monoclinic Sn₃Ge₂Si₇ (Pm), C-for-Ge substitution (CGe) (next to 2 Si and 2 Sn), sublattice concentration 1/4; PET-OMat-S (machine-learned potential); substitution energy 1.51 eV
trigonal Cd₅HgS₃Se₃ (P3m1), Mn-for-Cd substitution (MnCd) (site 1 of 5), sublattice concentration 1/15; r2SCAN meta-GGA; substitution energy -0.46 eV